Computed values

We ran PBEsol on CoPtGe8 (#21) and found that its density of states within about 0.2 eV of the Fermi level is 0.386 states/eV per atom. We ran LDA on MnFe3PtNi (#6) and found that its density of states within about 0.2 eV of the Fermi level is 1.392 states/eV per atom, its spin polarisation near the Fermi level is 15.97 % and its largest spin moment on one atom is 2.339 μB.